Computed values

Within LDA, a neutral Se monovacancy (VSe) (site 1 of 5) in Zr4SnSe5Te5 in P3m1, no. 156 (45-atom cell, chemical potentials of the pure elements) (remark: doubtful: it includes the strain energy of another functional's geometry) is found to have a defect formation energy of 3.34 eV.